Ti(SeO3)2 (P-3) | r2SCAN+rVV10 | formation energy per atom -1.63 eV per atom
NaGaCr2O8 (C2/m) | r2SCAN meta-GGA | formation energy per atom -1.93 eV per atom
cadmium indium telluride (CdIn2Te4) (I4/m) | r2SCAN+rVV10 | formation energy per atom -0.37 eV per atom
LiGaF4 (Cmmm) | r2SCAN meta-GGA | formation energy per atom -3.00 eV per atom
BaMoN2 (P4/nmm) | r2SCAN meta-GGA | formation energy per atom -0.67 eV per atom
KNbOCl4 (C2) | r2SCAN+rVV10 | formation energy per atom -2.11 eV per atom
ThRh3B (P63/mmc) | r2SCAN meta-GGA | formation energy per atom -0.82 eV per atom
Ca3O2(OH)2 (P63mc) | r2SCAN+rVV10 | formation energy per atom -2.58 eV per atom
TbHgPb (P-62m) | r2SCAN meta-GGA | formation energy per atom -0.41 eV per atom
indium(III) phosphate (InPO4) (I41/amd) | HSE06 hybrid DFT | formation energy per atom -2.07 eV per atom
Rh2BeH2 (I4/mmm) | r2SCAN meta-GGA | formation energy per atom -0.22 eV per atom
Pb2GeCl6 (P21/c) | r2SCAN+rVV10 | formation energy per atom -1.27 eV per atom
CsCuO (Cmcm) | r2SCAN+rVV10 | formation energy per atom -1.03 eV per atom
NaCdSb (Pnma) | optB86b-vdW | formation energy per atom -0.33 eV per atom
DyIr3Be2 (P6/mmm) | r2SCAN meta-GGA | formation energy per atom -0.73 eV per atom
Nowotny–Juza lithium zinc phosphide | r2SCAN meta-GGA | formation energy per atom -0.66 eV per atom
Sc2CO (R-3m) | r2SCAN meta-GGA | formation energy per atom -1.63 eV per atom
γ′-V2O5 (Pnma), no spin | r2SCAN meta-GGA | formation energy per atom -2.46 eV per atom [measured: V2O5 (Pmmn): formation enthalpy = -373 kcal/mol, or -2.31 eV/atom (298 K)]
NaZrSe2 (R-3m) | r2SCAN+rVV10 | formation energy per atom -1.54 eV per atom
Na2PtS2 (Cmc21) | r2SCAN+rVV10 | formation energy per atom -1.01 eV per atom
AcBiTe (P21/m) | r2SCAN+rVV10 | formation energy per atom -1.46 eV per atom
Th3Ti2N6 (I4/mmm) | DFT (PBEsol) | formation energy per atom -1.72 eV per atom
PdAsP (Cc) | r2SCAN+rVV10 | formation energy per atom -0.39 eV per atom
LiNiSb (P63/mmc) | r2SCAN meta-GGA | formation energy per atom -0.41 eV per atom